When the band of the O-H stretch of weakly hydrogen-bonded OH bonded to Si (the higher in wavenumber of 2 such; one mode per cell) at the reacting site after the step O-SiMe3* + ZnEt2 → O-ZnEt* + SiMe3Et (earlier: SiMe3(NMe2) binds at O-H and loses NMe2 as HNMe2) on α-cristobalite SiO2(101) surface with 4.9 single silanol groups per nm² (cell area 1.6 nm²) is calculated with r²SCAN+rVV10 (remark: not checked against measurements; the product may have lower forms), the absolute IR intensity A per cell (E-field perpendicular to the surface) is 87 km/mol.